Simulation summary

aqueous Y-O scission with the HF/H₃O⁺ pair as the etchant (YCl₂(H₂O)-OY(OH)₂(H₂O) cluster for Y₂O₃), 3 more waters included explicitly, 1 mol dm⁻³ etchant with its components already associated, metal first takes up the new ligand | r2SCAN-D4/SMD//B3LYP-D4 (remark: this method missed its lab check; the metal has fewer neighbors than in many solids, so may react far more easily than its film; the metal may hold too few waters; ωB97M-V's barriers on metals are below measured ones; forms with a further bridge, which can be much lower, were left out) | Gibbs energy barrier at 25 °C (largest rise from the reactants or any minimum reached first) 50.6 kJ/mol | log10 of the Eyring rate per bond in s⁻¹ (25 °C, 1 mol/L of preassociated etchant) 3.9
aqueous oxidation of the Si-Si bond of SiH(OSiH3)2-SiH3 (a cluster model of silicon's native oxide) by peracetic acid, with 3 extra water molecules treated explicitly, 1 mol L⁻¹ etchant, oxidation via a multistep mechanism | PBE0-D3(BJ)/SMD//B3LYP-D4 (remark: this method missed its lab check) | Gibbs energy barrier at 25 °C (largest rise from the reactants or any minimum reached first) 72.0 kJ/mol | log10 of the Eyring rate per bond in s⁻¹ (25 °C, 1 mol/L of etchant) 0.2
the aqueous cleavage of the Si-H bond of Si(GeH3)(SiH3)(OH)-H (a cluster model of SiGe) by F⁻, 3 further explicit waters, etchant at 1 mol/L, associative path | r2SCAN-D4/SMD//B3LYP-D4 (remark: this method missed its lab check) | Gibbs energy barrier at 25 °C (largest rise from the reactants or any minimum reached first) 72.3 kJ/mol | log10 of the Eyring rate per bond in s⁻¹ (25 °C, 1 mol/L of etchant) 0.1
Si–Ge bond oxidation in Si(OH)₃-GeH₃ (SiGe model cluster) by aqueous HO₂⁻, with 3 extra water molecules treated explicitly, 1 mol L⁻¹ etchant, oxidation via a multistep mechanism | ωB97M-V/C-PCM//B3LYP-D4 (remark: this method missed its lab check; ωB97M-V's barriers for Ge and SiGe are far above those from measured etch rates) | Gibbs energy barrier at 25 °C (largest rise from the reactants or any minimum reached first) 39.3 kJ/mol | log10 of the Eyring rate per bond in s⁻¹ (25 °C, 1 mol/L of etchant) 5.9
aqueous-phase scission of the tantalum–oxygen bond in TaO(OH)₂-OTaO(OH)₂ (a molecular model for Ta₂O₅) by H₂SO₄, pathway via initial coordination of the entering group to the metal, an alternative to the lowest one located, 3 additional explicit waters, preassembled etchant at 1 mol/L | LC-ωPBE-D3(BJ)/SMD//B3LYP-D4 (remark: this method missed its lab check; rough, as a constrained structure stands in for a saddle; the metal has fewer neighbors than in many solids, so may react far more easily than its film; the metal may hold too few waters; ωB97M-V's barriers on metals are below measured ones; forms with a further bridge, which can be much lower, were left out) | Gibbs energy barrier at 25 °C (largest rise from the reactants or any minimum reached first) 70.5 kJ/mol
aqueous cleavage of the Si-F bond of Si(OSiH3)3-F (a cluster model of fluorinated SiO2) by H3PO4, 3 additional explicit water molecules, 1 M etchant, associative mechanism | LC-ωPBE-D3(BJ)/SMD//B3LYP-D4 (remark: this method missed its lab check) | Gibbs energy barrier at 25 °C (largest rise from the reactants or any minimum reached first) 70.8 kJ/mol | log10 of the Eyring rate per bond in s⁻¹ (25 °C, 1 mol/L of etchant) 0.4
H₃O⁺-mediated Al–As bond hydrolysis in AlCl₂(H₂O)–AsH₂ (AlAs cluster model) in aqueous solution, 3 additional explicit water molecules, 1 M etchant, hydrolysis | ωB97M-V/SMD//B3LYP-D4 (remark: this method missed its lab check; the metal has fewer neighbors than in many solids, so may react far more easily than its film; the metal may hold too few waters; ωB97M-V's barriers on metals are below measured ones) | Gibbs energy barrier at 25 °C (largest rise from the reactants or any minimum reached first) 45.3 kJ/mol | log10 of the Eyring rate per bond in s⁻¹ (25 °C, 1 mol/L of etchant) 4.9
the aqueous oxidation of the Si-H bond of SiH(SiH3)2-H (a cluster model of silicon) by ClO⁻, 3 further explicit waters, etchant at 1 mol/L, multistep oxidation | PBE0-D3(BJ)/SMD//B3LYP-D4 (remark: this method missed its lab check) | Gibbs energy barrier at 25 °C (largest rise from the reactants or any minimum reached first) 79.1 kJ/mol | log10 of the Eyring rate per bond in s⁻¹ (25 °C, 1 mol/L of etchant) -1.1
Si-N bond-breaking step for H-rich SiN_x:H or polysilazane (cluster model SiH(NH₂)₂-NHSiH₃) reacting with the HF/H₃O⁺ pair in water, associative reaction path, 1 M etchant as a preformed complex, 3 added explicit waters | ωB97M-V/SMD//B3LYP-D4 (remark: this method missed its lab check; probably overstates the barrier, as another protonated group would leave first; ωB97M-V's Si-N barriers are far below those from measured etch rates) | Gibbs energy barrier at 25 °C (largest rise from the reactants or any minimum reached first) 26.2 kJ/mol | log10 of the Eyring rate per bond in s⁻¹ (25 °C, 1 mol/L of preassociated etchant) 8.2
aqueous cleavage of the Si-O bond of Si(OH)2-O in the ring Si(OH)2O(SiH2O)4 (a cluster model of SiO2) by acid hydrolysis with H3O⁺, 3 additional explicit water molecules, 1 M etchant, associative mechanism | r2SCAN-D4/SMD//B3LYP-D4 (remark: this method missed its lab check; probably too high, as the hydronium must stay beside the bond) | Gibbs energy barrier at 25 °C (largest rise from the reactants or any minimum reached first) 82.3 kJ/mol | log10 of the Eyring rate per bond in s⁻¹ (25 °C, 1 mol/L of etchant) -1.6
aqueous-phase scission of the silicon–oxygen bond in Si(OH)₃-OSi(OH)₃ (a molecular model for SiO₂) by H₂SO₄, associative reaction path, 1 M etchant as a preformed complex, 3 added explicit waters | LC-ωPBE-D3(BJ)/SMD//B3LYP-D4 (remark: this method missed its lab check) | Gibbs energy barrier at 25 °C (largest rise from the reactants or any minimum reached first) 62.5 kJ/mol | log10 of the Eyring rate per bond in s⁻¹ (25 °C, 1 mol/L of preassociated etchant) 1.8
the aqueous oxidation of the Ge-H bond of GeH(GeH3)(OH)-H (a cluster model of germanium) by H2O2, 3 further explicit waters, etchant at 1 mol/L, one-step oxidation | PBE0-D3(BJ)/SMD//B3LYP-D4 (remark: this method missed its lab check; B3LYP-D4 and ωB97M-V disagree, so the saddle may be misplaced; ωB97M-V's barriers for Ge and SiGe are far above those from measured etch rates) | Gibbs energy barrier at 25 °C (largest rise from the reactants or any minimum reached first) 123.4 kJ/mol | log10 of the Eyring rate per bond in s⁻¹ (25 °C, 1 mol/L of etchant) -8.8
hydrolysis of the Ge-Ge bond in GeH₂(GeH₃)-GeH₃ (a cluster model of germanium) in aqueous solution, 3 additional explicit water molecules, pure water, direct pathway without an adduct, not the lowest path found | ωB97M-V/SMD//B3LYP-D4 (remark: this method missed its lab check; the vibrations don't confirm a saddle; ωB97M-V's barriers for Ge and SiGe are far above those from measured etch rates) | Gibbs energy barrier at 25 °C (largest rise from the reactants or any minimum reached first) 176.1 kJ/mol
aqueous cleavage of the Si-C bond of Si(OH)3-C2H5 (a cluster model of a low-k film, as made or after a plasma) by water, 3 further explicit waters, in pure water, dissociative path | r2SCAN-D4/SMD//B3LYP-D4 (remark: this method missed its lab check) | Gibbs energy barrier at 25 °C (largest rise from the reactants or any minimum reached first) 178.0 kJ/mol | log10 of the Eyring rate per bond in s⁻¹ (25 °C, in pure water) -18.4
the aqueous cleavage of the Si-N bond of Si(NHSiH3)2F-NHSiH3 (a cluster model of silicon nitride) by water (helped by NH4⁺), 3 further explicit waters, etchant at 1 mol/L, associative path | ωB97M-V/C-PCM//B3LYP-D4 (remark: this method missed its lab check; ωB97M-V's Si-N barriers are far below those from measured etch rates) | Gibbs energy barrier at 25 °C (largest rise from the reactants or any minimum reached first) 83.1 kJ/mol | log10 of the Eyring rate per bond in s⁻¹ (25 °C, 1 mol/L of etchant) -1.8
the aqueous cleavage of the Si-C bond of Si(OH)3-C(SiH3)3 (a cluster model of SiC or SiCO) by F⁻, 3 further explicit waters, etchant at 1 mol/L, an alternative to the lowest path found, associative path | PBE0-D3(BJ)/SMD//B3LYP-D4 (remark: this method missed its lab check) | Gibbs energy barrier at 25 °C (largest rise from the reactants or any minimum reached first) 78.5 kJ/mol